Calculations on tetragonal Ti3MnRu2 [P4/mmm] with DFT (r2SCAN) yield a reflectivity for light of wavelength 450 nm of 53 %, a reflectivity for light of wavelength 550 nm of 54 %, a reflectivity for light of wavelength 633 nm of 58 % and a reflectivity for light of wavelength 650 nm of 57 %.
Calculations on tetragonal Mg2TiRh3 [P4/mmm] with DFT (r2SCAN) yield an interband contribution to ε2 at 0.5 eV of 56, an interband contribution to ε2 at 0.75 eV of 49, an interband contribution to ε2 at 1 eV of 39, an interband contribution to ε2 at 1.25 eV of 28, an interband contribution to ε2 at 1.5 eV of 23 and an interband contribution to ε2 at 2 eV of 15.